First-principles data

rhombohedral Zr4InGaC2 (R-3m); PET-MAD-S 1.6 (machine-learned potential); shear modulus (Hill average): 72.53 GPa; Young's modulus (Hill average): 179.7 GPa; elastic constant C11: 247.9 GPa; elastic constant C12: 54.03 GPa; elastic constant C13: 51.34 GPa; elastic constant C33: 223.6 GPa
monoclinic Pb3Zn2Sn3S8 (Cm); PET-OMAD-S (machine-learned potential) (remark: without LO-TO splitting); highest zone-center phonon: 257 cm⁻¹